binary-encounter-Bethe (BEB) theory on G0W0 levels//ωB97X-D3(BJ) run on gaseous SeH(hmds), name: (bis(trimethylsilyl)amido)hydridoselenium (remark: this method missed its lab check) finished: peak total electron-impact ionization cross section = 33.4 Å²